DFT results

According to r²SCAN, monoclinic GaZr4P2Te4 [P2/m] has a density of 6.07 g/cm³, an energy above competing phases of 29 meV/atom, a cohesive energy of 4.91 eV/atom and a states at Fermi level of 0.41 per eV per atom.
At the r²SCAN level, the neutral N vacancy in monoclinic zirconium indium nitride Zr4InN [P2/m] shows a change of the net moment by a vacancy of 0.00 μB.
According to r²SCAN, interstitial H in MoAlSi [Pnma] has a binding energy of one added H atom of 0.08 eV, a volume that one added H atom takes up of 2.3 Å³ and a change of the cell's net moment with one H atom added of 0.00 μB.
At the r²SCAN+U+rVV10 level, trigonal manganese chromium hafnium oxide MnCrHfO7 [P-3] shows an energy above competing phases of 48 meV/atom.